{"formula": "MgHgS2", "sg": "I41/amd", "xc": "MACE-MPA-0 (machine-learned potential)", "lowest zone-centre optic mode frequency (negative when imaginary) [1/cm]": 31.28}